Simulation summary

crystal; symmetry; case; functional; result
CuPd₃Se₆; R3; -; optB88-vdW; density of electronic states g(E) within roughly 0.4 eV on either side of the Fermi level 0.452 states/eV per atom
B₂Zr; -; (10-11)-cut slab, around 13 Å in thickness; r2SCAN meta-GGA; work function φ 4.10 eV